First-principles data

r2SCAN meta-GGA gives the (010) surface of Ni2HfGe (space group Cmcm) (no spin) a specific surface energy of 1.98 J/m^2. an optimally tuned hybrid (PBE-based) gives CaSnO3 (space group Pnma) an optimally tuned α_SR of 26.5 % and a spread of the WF selected for tuning of 1.02 Å². r2SCAN meta-GGA predicts that ordered TiGa1.5Al0.5 (space group I-4m2) has a total magnetic moment per atom of 0.00 μB/atom. r2SCAN meta-GGA gives the yttrium nickel boride YNi2B2 (space group C2/c) a bulk modulus K of 173 GPa. r2SCAN meta-GGA predicts that Ag7CdCr8Hf8S32 (space group Fmm2) has a shear modulus G of 27 GPa and a Young's modulus of 72 GPa. r2SCAN meta-GGA gives a (121)-oriented surface of Nb-Ni compound NbNi4 (space group I4/m) (remark: on (121), O next to Nb, H to Nb and Ni) a dissociation barrier of adsorbed H2O (r2SCAN) of 0.48 eV, a r²SCAN transition state energy for dissociative chemisorption of H2O of -0.485 eV and an E_ads(dissociated H2O, adjacent fragments, r2SCAN) of -1.92 eV. r2SCAN meta-GGA gives the barium manganese ruthenium oxide Ba3Mn2RuO9 (space group R-3m) a bulk modulus K of 111 GPa. r2SCAN meta-GGA gives the Sr-Cu-Ag compound Sr3Cu4Ag4 (space group Immm) a total magnetic moment per atom of 0.00 μB/atom. r2SCAN, averaged at 300 K predicts that ordered InSe0.5S0.5 (space group R3m) has an average effective mass of holes of 0.35 m_0. r2SCAN meta-GGA predicts that the (120) surface of InAlN2 (space group Pna21) has a specific surface energy of 1.87 J/m^2. r2SCAN meta-GGA predicts that the Zr-Mn-Ir compound ZrMnIr (space group Cmcm) has a ΔE_f of -0.69 eV atom⁻¹. r2SCAN meta-GGA gives a (221)-oriented surface of scandium zirconium antimonide ScZr2Sb (space group P4_2/mmc) a specific surface energy of 1.32 J/m^2.